Calculated properties

When monoclinic As$_{2}$P$_{3}$Sc$_{6}$Se (space group No. 12) is calculated with r²SCAN, the rigidity modulus is 68.0 GPa, the Young's modulus is 166 GPa, the negative ratio of transverse to axial strain is 0.22, the volumetric mass density is 4.18 g/cm^3, the B is 97.3 GPa and the elastic anisotropy (universal index) is 0.28.

When orthorhombic Au$_{3}$Mn (space group No. 59) is calculated with r²SCAN, the principal component of the electric field gradient at the manganese site is 0.76 ×10²¹ V/m², the EFG asymmetry parameter η at the Mn site is 0.40, the absolute value of eQV_zz/h at the manganese nucleus is 6.08 MHz and the highest Mn NQR frequency is 1.77 MHz.

We ran r²SCAN on hexagonal C$_{2}$GeNb$_{4}$S (space group No. 187) and found that its ε$_{1}$ at 633 nm is -4.6 and its imaginary part of the relative permittivity at 633 nm is 19.

When rhombohedral Au$_{4}$CaY$_{2}$Zn (space group No. 166) is calculated with r²SCAN, the average volume per atom is 21 A^3/atom.

When trigonal AsCr$_{2}$Te$_{6}$ (space group No. 162) is calculated with r²SCAN+rVV10, the D(E$_{F}$) is 0.38 per eV per atom.

When orthorhombic AlCo$_{6}$Ga$_{5}$ (space group No. 65) is calculated with r²SCAN, the mean Bader atomic volume of cobalt is 12.8 Å³, the mean Bader atomic volume of gallium is 11.5 Å³ and the mean Bader atomic volume of aluminum is 5.2 Å³.

We ran r²SCAN on orthorhombic Au$_{14}$CuIn (space group No. 38) and found that its theoretical E$_{g}$ (with SOC) is 0.00 eV.

When monoclinic MnO$_{4}$Ti (space group No. 14) is calculated with r²SCAN+U, the m$_{h}$* (∥ b) is 1.7 m_e, the hole effective mass along a direction 6° from [10$\bar{1}$] is 1.8 m_e and the hole effective mass along a direction 6° from [101] is 2.2 m_e.

When Ti2Zn17 (space group R-3m) is calculated with r²SCAN, the average volume per atom is 14 A^3/atom.

We ran r²SCAN + SOC on Sc2TiO5 (space group Cmc21) and found that its spin-splitting energy ΔE (VB) is 0.00 meV and its spin splitting Δ$_{CB}$ is 1 meV.

We ran r²SCAN on tetragonal AuGa$_{2}$Sc$_{2}$ (space group No. 127) and found that its elastic tensor component C$_{11}$ is 185 GPa, its elastic tensor component C$_{12}$ is 74.0 GPa, its elastic tensor component C$_{13}$ is 65.3 GPa, its elastic tensor component C$_{33}$ is 151 GPa, its elastic tensor component C$_{44}$ is 72.3 GPa and its elastic tensor component C$_{66}$ is 75.7 GPa.

We ran r²SCAN+rVV10 on CsErZnSe3 (space group #63) and found that its mean Bader atomic volume of cesium is 37.1 Å³, its mean Bader atomic volume of erbium is 15.3 Å³, its mean Bader atomic volume of zinc is 14.1 Å³ and its mean Bader atomic volume of selenium is 36.0 Å³.

When orthorhombic BiGeSe$_{5}$Sr$_{2}$ (space group No. 36) is calculated with r²SCAN+rVV10, the Se 4p orbital occupancy per atom is 4.8 and the normalized first moment of the occupied Se 4p projected density of states about E$_{F}$ is -3.43 eV.

When hexagonal Co$_{5}$Si$_{3}$Zr (space group No. 176) is calculated with r²SCAN, the B is 211 GPa.

We ran r²SCAN+rVV10 on monoclinic AgBr$_{8}$Ga$_{2}$ (space group No. 12) and found that its average electron effective mass is 43.00 m_e.

When monoclinic MnNiO$_{12}$V$_{4}$ (space group No. 5) is calculated with r²SCAN+U shifted to the HSE06 gap, the theoretical optical absorption onset relative to E$_{g}$ is 0.04 eV, the photon energy hν at the 10 per micron onset of direct absorption is 3.01 eV, the linear absorption coefficient (direct transitions, 589 nm) is 0.00 per μm and the ideal PCE at 0.5 μm absorber thickness (direct transitions only) is 7.7 %.

When orthorhombic La$_{2}$MnN$_{5}$Ta (space group No. 36) is calculated with r²SCAN, the average La Bader charge is 1.91 e, the average Mn Bader charge is 1.49 e, the average Ta Bader charge is 2.45 e and the average N Bader charge is -1.55 e.

We ran r²SCAN+rVV10 on monoclinic Se$_{6}$Sn$_{3}$Y (space group No. 11) and found that its electronic density of states N(E$_{F}$) with SO coupling is 0.28 per eV per atom.

When orthorhombic CrN$_{3}$Sr$_{3}$ (space group No. 63) is calculated with r²SCAN, the conduction-band density-of-states effective mass is 1.3 m_e, the effective density of states in the conduction band at 300 K is 3.8e+19 cm⁻³, the energy separation to the next conduction band of the same spin is 0.32 eV, the effective mass of holes is 3.8 m_e, the hole density-of-states effective mass is 3.6 m_e and the effective density of states for holes at T = 300 K is 1.7e+20 cm⁻³.

We ran r²SCAN on orthorhombic Al$_{2}$CuRh (space group No. 67) and found that its rigidity modulus is 102 GPa, its Young's modulus is 256 GPa, its negative ratio of transverse to axial strain is 0.25, its volumetric mass density is 6.95 g/cm^3, its B is 174 GPa and its elastic anisotropy (universal index) is 0.34.

We ran r²SCAN on tetragonal Ba$_{2}$Ga$_{4}$Pt$_{3}$Zn (space group No. 115) and found that its D(E$_{F}$) is 0.51 per eV per atom.

We ran r²SCAN+rVV10 on C10H10Br2O6 (space group Cc) and found that its m$_{e}$* along b is 2.1 m_e.

We ran r²SCAN shifted to the HSE06 gap on orthorhombic IrO$_{7}$Pb$_{3}$ (space group No. 63) and found that its refractive index n along [100] at λ = 589 nm is 2.35, its refractive index along the b axis at 589 nm is 2.92 and its RI at 589 nm (along c) is 2.61.

We ran r²SCAN on NiRhPt2 (space group I4/mmm) and found that its D(E$_{F}$) is 1.14 per eV per atom.